DFT-r2SCAN run on Pt4Al3GaGe4 in P-43m finished: energy relative to the composition-weighted average of PtAlGe and PtGaGe in their F-43m forms = -0.027 meV per atom